Computed values

| crystal | space group | method | conduction-band effective mass [m₀] |
|---|---|---|---|
| cubic KLiO | No. 216 | rSCAN | 0.47 |